DFT (r2SCAN) predicts that a Zn atom (bonded to 4 O; 3.16 Å from the defect) at an O vacancy (charge +2; the missing O was bonded to 3 In and 1 Zn; nearest metals In at 2.0 Å, Zn at 2.4 Å, In at 2.5 Å, In at 2.6 Å and Zn at 3.2 Å) in In-Zn-O in the amorphous phase (In:Zn at. ratio 2:1) (remark: not checked against measurements; a learned potential made the glass; without the cell's charged background, about 0.2 eV higher per unit of positive charge; with the core hole its sign may differ) has an initial-state Zn 1s binding-energy shift (relative to its element's mean in the defect-free film) of 0.39 eV and an initial-state Zn 1s binding-energy shift (relative to the same atom without the defect) of 0.27 eV. DFT (r2SCAN) predicts that a free-standing 1.12 nm thick (101) film of CuAl<sub>2</sub> (I4/mcm, no. 140) (18 atomic planes, both sides ending in Al 0.34 Å above the adjacent Cu plane as cut, ordered O overlayer adsorbed on the upper side at 4.3 atoms nm⁻², current in the [1-1-1] direction at 300 K) (remark: not checked against measurements) has a ballistic conductance per width of 6.71 G₀/nm, a ballistic conductance per cross-sectional area of 0.463 ×10¹⁵ S/m², a ratio to the bulk's ballistic conductance per area of 0.485 and a ratio to the bulk's conductivity (at the same constant relaxation time) of 0.257. LAK on r2SCAN geometries predicts that an O atom (bonded to 2 In, 1 Ga and 1 Zn; 3.41 Å from the defect) at two interstitial H from a split H2 (charge 0; as one H on metal and a hydroxyl; the metals nearest to either H are Zn at 1.6 Å, Zn at 1.9 Å, Ga at 2.3 Å, Zn at 2.5 Å and In at 2.7 Å) in amorphous InGaZnO_x (In/Ga/Zn molar ratio 3/1/2) (remark: such values missed their lab check; a learned potential made the glass; includes a lasting rearrangement of the glass) has a quadrupole coupling C_Q of ¹⁷O of 3.03 MHz. HSE06//r2SCAN+rVV10 gives the reaction O(surface) + 1/2 S2(g) → S(surface) + 1/2 O2(g) on initially bare tetragonal SrTiO3(001), SrO-ended, after replacing 14.9 O per nm² by S (1.21 nm² cell) (remark: not checked against measurements; a rebuilt layer, which a real surface needn't reach; the slab may be too thin) a mean reaction energy (from zero up to this coverage) of 1.92 eV. r2SCAN-D4/SMD//B3LYP-D4 with 12 explicit outer waters gives the reaction of [Zr(OH)<sub>2</sub>(H<sub>2</sub>O)<sub>6</sub>]²⁺ with C<sub>6</sub>H<sub>6</sub>O in water to give [Zr(C<sub>6</sub>H<sub>5</sub>O)(OH)(H<sub>2</sub>O)<sub>6</sub>]²⁺ and H<sub>2</sub>O (ligand, in any protonation state: phenolate) (remark: not checked against measurements, and ωB97M-V/SMD's mean absolute error on binding constants is 2.5 log units) a log10 of the equilibrium constant at 25 °C of 0.8. DFT (PBEsol) gives a substitutional magnesium dopant in ferrite (Fe) a local moment on the solute of 0.0 μB and a change in the total moment from the defect of -4.1 μB. HISS gives H_i near the SiO<sub>2</sub>/Si-strained Si<sub>0.75</sub>Ge<sub>0.25</sub>(110) interface (0.3 Å into the Si0.75Ge0.25 from interface 1, bonded to 2 Si at charge +1, bonded to 1 Si at charge -1, Fermi level at the VBM of Si0.75Ge0.25, against H2 molecules) (remark: one site in one model; its rebonding leaves an atom further out short of a bond; not checked against measurements) a formation energy (charge 0) of 1.59 eV. rev-vdW-DF2 predicts that the band of the bend of OH bonded to Al and Si (one mode per cell) at the reacting site after the step O-SiMe3* + Al2Me6 → O-Al2Me5* + SiMe4 (earlier: SiMe3(NMe2) binds at O-H and loses NMe2 as HNMe2) on α-cristobalite SiO<sub>2</sub>(101) surface with 4.9 single silanol groups per nm² (cell area 1.6 nm²) (remark: such values missed their lab check in r2SCAN+rVV10; the product may have lower forms) has a harmonic wavenumber of 1056 cm-1. hybrid DFT (HSE06) gives an O vacancy near the interface of SiO2 on the polar faces of 4H-SiC (model 3) (5.2 Å into the amorphous SiO2 from interface 2, the C face, (000-1), of 4H-SiC against SiO2, at a site bonded to 2 Si) (remark: one site in one model) a net spin moment (charge state +2) of 0.00 μB and a shortest distance across the vacancy, Si-Si (charge state +2) of 4.89 Å. HSE06 on r2SCAN geometries predicts that a Ga atom (bonded to 4 O at 1.79 to 1.90 Å) in amorphous InGaZnO_x (In/Ga/Zn molar ratio 1/2/1) (sample 8, generated by quenching, no defect introduced) (remark: such values missed their lab check; a learned potential made the glass) has a quadrupole coupling C_Q of ⁷¹Ga of 11.8 MHz. HISS predicts that an interstitial O2 molecule in amorphous In-Ga-Zn oxide (In:Ga:Zn = 2:1:1) (at a site beside a void where it rests at charge 0 as a triplet O2 molecule, with O bonded to In at 2.56 Å, and O bonded to no metal, Fermi level at the conduction band minimum, against O2 gas) (remark: a learned potential made the glass; not checked against measurements, and a related check on crystals missed; without dispersion; one site in one model) has a formation energy (charge 0) of 1.05 eV, a formation energy (charge -1) of -0.25 eV and a formation energy (charge -2) of -1.10 eV. r2SCAN+rVV10//rev-vdW-DF2 predicts that the reaction Hf(NH2)CpCl2* → Hf(NH2)CpCl* + Cl* on Hf/N-terminated HfN(100) (remark: this method puts whole depositions too far uphill) has a reaction energy (each species adsorbed separately) of 0.08 eV. r2SCAN on HSE06 geometries gives Zn on Sn's site next to a vacancy of O in rutile SnO2 (P42/mnm) (charge +1, spin 1/2, about Cs symmetry, nucleus: O with 2 Sn at 2.15 to 2.17 Å and 1 Zn at 2.30 Å, with the most spin) a quadrupole coupling eQVzz/h of ¹⁷O of -11.6 MHz and a net spin on the atom (in its Voronoi cell) of 0.813 electrons. hybrid DFT (HSE06) gives the magnesium–vacancy complex (Mg<sub>Si</sub>–v<sub>Si</sub>) in 4H-SiC (P6<sub>3</sub>mc, no. 186) (Si(k) and Si(k) sites, total magnetization 1 μ_B (q = -1) and 2 μ_B (q = -2), metastable structure at q = -2) (remark: the same atoms are lower as another defect; may be a broken-symmetry spin state; the spin is unsure; the pair isn't bound at some charges; such values missed their lab check) an emission width at 0 K (electron capture at charge -1) of 0.32 eV and an emission width at 0 K (hole capture at charge -2) of 0.39 eV. r2SCAN on r2SCAN+rVV10 geometries gives an O atom (in Cl2MoO2; bonded to Mo, and to Si of the surface) of reacted MoO2Cl2 (turned into BrCl2MoO2 (with Br from the slab, on Si)) on Si(100)-(2×1), with one Br on each dimer atom (coverage 0.85 per nm²) (remark: other products may be lower) a Bader charge of O (ground state) of -1.29 e. binary-encounter-Bethe (BEB) theory on G0W0 levels//ωB97X-D3(BJ) predicts that gaseous PtBr(CO)2 (name: bromodicarbonylplatinum) (remark: not checked against measurements) has a total electron-impact ionization cross section at 70 eV of 16.4 Å², a total electron-impact ionization cross section at 100 eV of 16.1 Å², a total electron-impact ionization cross section at 200 eV of 13.1 Å², a total electron-impact ionization cross section at 500 eV of 7.85 Å² and a total electron-impact ionization cross section at 1000 eV of 4.81 Å². DFT (r2SCAN) predicts that an O atom (bonded to 3 In and 1 Ga at 1.99 to 2.30 Å) in amorphous In-Ga-Zn oxide (In:Ga:Zn = 5:1:3) (defect-free, quenched sample 6) (remark: such values missed their lab check; a learned potential made the glass) has a quadrupole coupling C_Q of ¹⁷O of -1.14 MHz and a field-gradient asymmetry η of 0.52. hybrid DFT (HSE06) gives La on Al's site next to Mg on Al's site in alpha-Al2O3 (R-3c) (charge 0, spin 1/2, about C1 symmetry, nucleus: O with 4 Al at 1.86 to 1.99 Å, 2.74 Å from the atom with the most spin) an isotropic ¹⁷O hyperfine coupling a of -4.02 MHz, an axial ¹⁷O hyperfine coupling b (A∥ = a + 2b) of -3.92 MHz, a quadrupole coupling eQVzz/h of ¹⁷O of 2.33 MHz, a field-gradient asymmetry η of 0.54, a net spin on the atom (in its Voronoi cell) of 0.021 electrons and a net s spin on the atom (in its PAW sphere) of 0.001 electrons. DFT (r2SCAN) predicts that the W-O pair (W on Mo's site and interstitial O) in Mo (Im-3m, no. 229) (108-site supercell, pair distance 1.94 Å, no shared host neighbors, O coordinated to 4 Mo) (remark: not checked against measurements) has a binding energy (positive if they attract) of -0.185 eV. binary-encounter-Bethe (BEB) theory on Hartree-Fock orbitals with an ωB97M-V threshold gives gaseous CoEt(CO)4 (name: tetracarbonyl(ethyl)cobalt) (remark: not checked against measurements; its ionization threshold is unsure) a total electron-impact ionization cross section at 10 eV of 0.204 Å², a total electron-impact ionization cross section at 12 eV of 0.640 Å², a total electron-impact ionization cross section at 15 eV of 1.54 Å², a total electron-impact ionization cross section at 20 eV of 3.94 Å², a total electron-impact ionization cross section at 30 eV of 9.43 Å² and a total electron-impact ionization cross section at 50 eV of 15.2 Å². hybrid DFT (HSE06) predicts that a Si atom (bonded to 1 O at 1.67 Å, 2 N at 1.73 to 1.77 Å and 1 Si at 2.36 Å; 1.3 Å from the defect's centre; 1.1 Å into the amorphous Si2N2O from the interface) at an O vacancy (charge 0; 0.5 Å into the amorphous Si2N2O from the interface) in a stack of Si<sub>2</sub>N<sub>2</sub>O/Si(001) (remark: one small model of the interface) has an intrinsic-atomic-orbital (IAO) charge of Si (ground state) of 1.23 e. r2SCAN+rVV10 gives a free-standing (112) film of 8 cation layers cut from tetragonal (P42/nmc) HfO2 (indexed on a 3.6 × 3.6 × 5.2 Å cell, with 4 H2O taken up on each face per 36 Å² cell) (remark: not checked against measurements; it may have no barrier to the lower form; only metastable) an effective coordination number in cation layer 1 (counted from the surface, mean of both faces) of 7.2. harmonic transition-state theory on r2SCAN+rVV10//rev-vdW-DF2 gives *SiH<sub>4</sub> → *SiH<sub>3</sub> + *H on Ir(211) predosed with fluorine to 14.6 atoms nm⁻² (surface cell area 1.09 nm²) (remark: the same calculation in rev-vdW-DF2 missed its lab check on clean surfaces' barriers; the layer rearranges into a lower form than its reference; it may split as it lands; the layer has a lower arrangement that the search missed; counts from the reactant's rearranged layer; the top may be too high, as its layer is in a higher form than the reactant's; the barrier may be too low, as DFT didn't follow the whole path) a log10 of the forward rate constant in s⁻¹ (200 °C) of 8.3, a log10 of the forward rate constant in s⁻¹ (300 °C) of 9.0 and a log10 of the forward rate constant in s⁻¹ (400 °C) of 9.6. HSE06 (partly with r2SCAN force constants) + T-matrix and Boltzmann transport predicts that substitutional antimony on the selenium site in sphalerite ZnSe (defects of charge -1 at 1 × 10²⁰ cm⁻³, no scattering by free electrons or holes) (remark: the same calculation in r2SCAN missed its lab check on dopants that give free carriers; the defect's scattering is probably a little low; the change in the bonds probably reaches beyond the atoms calculated) has a lattice thermal conductivity at 300 K (free paths limited by boundaries to 20 nm) of 3.69 W/(m K), a lattice thermal conductivity at 300 K (free paths limited by boundaries to 100 nm) of 7.12 W/(m K) and a lattice thermal conductivity at 300 K (free paths limited by boundaries to 1000 nm) of 11.7 W/(m K).